Computed values

Task: estimate the DFT-PBEsol result for GeSi7 (Pmm2).
Answer: lattice constant a 3.866 Å, lattice constant b 7.731 Å, lattice constant c 5.449 Å, density 2.745 g/cm³, mean distance to the nearest neighbour 2.357 Å and shortest distance from Ge to its first shell of neighbours 2.387 Å

Q: What does DFT (LDA) give for CdHgSeTe (Pmm2)?
A: The volume is 30.7 Å³ per atom.